Crystal, Case, Method, Remark, Result
amorphous oxide with a metal composition of In:Ga:Zn = 3:2:1, "O atom (bonded to 2 Ga and 1 Zn at 1.79 to 2.06 Å), defect-free, melt-quenched sample 2", DFT (r2SCAN), such values missed their lab check; a learned potential made the glass, quadrupole coupling C_Q of ¹⁷O 4.02 MHz; field-gradient asymmetry η 0.89
amorphous form of Ga2O3, "O atom (bonded to 3 Ga at 1.84 to 1.92 Å) (the 2nd highest in coupling of 3 such), defect-free, melt-quenched sample 4", LAK on r2SCAN geometries, such values missed their lab check; a learned potential made the glass, quadrupole coupling C_Q of ¹⁷O 3.82 MHz
a-In-Zn-O (cation ratio In:Zn = 1:5), "O atom (bonded to 5 Zn at 1.90 to 2.29 Å), defect-free, melt-quenched sample 2", DFT (r2SCAN), such values missed their lab check; a learned potential made the glass, quadrupole coupling C_Q of ¹⁷O 1.32 MHz; field-gradient asymmetry η 0.71
amorphous oxide with a metal composition of In:Ga:Zn = 1:1:2, "O atom (bonded to 1 Ga and 2 Zn at 1.84 to 1.92 Å), defect-free, melt-quenched sample 5", HSE06 on r2SCAN geometries, such values missed their lab check; a learned potential made the glass, quadrupole coupling C_Q of ¹⁷O 5.64 MHz
low-density a-InGaZnO4 model with ρ = 5.24 g·cm⁻³, "O atom (bonded to 2 Ga and 1 Zn at 1.80 to 1.95 Å), defect-free, melt-quenched sample 2", r2SCAN with semicore states, such values missed their lab check; a learned potential made the glass, quadrupole coupling C_Q of ¹⁷O 5.00 MHz
amorphous In-Ga oxide (In:Ga = 1:1), "O atom (bonded to 3 Ga at 1.87 to 2.18 Å), defect-free, quenched sample 2", DFT (r2SCAN), such values missed their lab check; a learned potential made the glass, quadrupole coupling C_Q of ¹⁷O 6.61 MHz; field-gradient asymmetry η 0.42
amorphous oxide with a metal composition of In:Ga:Zn = 2:1:1, "O atom (bonded to 2 In, 1 Ga and 1 Zn; to 2 In and 1 Ga without the defect; 3.91 Å from the defect) at an O vacancy (charge +2; the missing O was bonded to 3 In and 1 Zn; nearest metals In at 2.2 Å, In at 2.6 Å, Zn at 2.7 Å, In at 2.7 Å and In at 3.3 Å)", HSE06 on r2SCAN geometries, such values missed their lab check; a learned potential made the glass; includes a lasting rearrangement of the glass, quadrupole coupling C_Q of ¹⁷O 4.74 MHz
amorphous oxide with a metal composition of In:Ga:Zn = 5:1:6, "O atom (bonded to 2 In, 1 Ga and 1 Zn; 3.56 Å from the defect) at interstitial H (charge +1; as a hydroxyl; nearest metals Zn at 2.6 Å, Ga at 2.7 Å, Zn at 2.8 Å, Zn at 2.8 Å and In at 2.9 Å)", DFT (r2SCAN), such values missed their lab check; a learned potential made the glass, quadrupole coupling C_Q of ¹⁷O 1.54 MHz; field-gradient asymmetry η 0.77
amorphous In-Ga-Zn oxide (In:Ga:Zn = 1:3:6), "O atom (bonded to 2 Ga and 1 Zn; 3.94 Å from the defect) at an O vacancy holding two H (charge 0; as two H on metals; the missing O was bonded to 1 In, 1 Ga and 1 Zn; nearest metals Ga at 2.2 Å, Zn at 2.2 Å, In at 2.3 Å, Zn at 3.3 Å and Zn at 3.5 Å)", HSE06 on r2SCAN geometries, such values missed their lab check; a learned potential made the glass, quadrupole coupling C_Q of ¹⁷O 5.97 MHz
amorphous In-Ga-Zn oxide (In:Ga:Zn = 3:1:1), "O atom (bonded to 2 In and 1 Zn at 1.97 to 2.07 Å), defect-free, quenched sample 2", r2SCAN with semicore states, such values missed their lab check; a learned potential made the glass, quadrupole coupling C_Q of ¹⁷O 4.29 MHz
amorphous oxide with a metal composition of In:Ga:Zn = 1:3:2, "O atom (bonded to 1 In, 1 Ga and 2 Zn; 3.05 Å from the defect) at interstitial H (charge -1; as H on metal; nearest metals Zn at 1.9 Å, In at 1.9 Å, Ga at 2.6 Å, In at 2.8 Å and Zn at 2.8 Å)", HSE06 on r2SCAN geometries, such values missed their lab check; a learned potential made the glass; usually not the lowest form at this charge; includes a lasting rearrangement of the glass, quadrupole coupling C_Q of ¹⁷O 2.42 MHz
a-In-Zn-O (cation ratio In:Zn = 5:1), "O atom (bonded to 4 In; 3.49 Å from the defect) at interstitial H (charge -1; as a hydroxyl; nearest metals In at 2.6 Å, In at 2.7 Å, In at 2.8 Å, In at 2.9 Å and In at 2.9 Å)", HSE06 on r2SCAN geometries, "such values missed their lab check; a learned potential made the glass; it may ionize in a larger cell; metals trap two of the electrons, and in HSE06 such forms are almost never as stable as charge +1; includes a lasting rearrangement of the glass", quadrupole coupling C_Q of ¹⁷O 1.06 MHz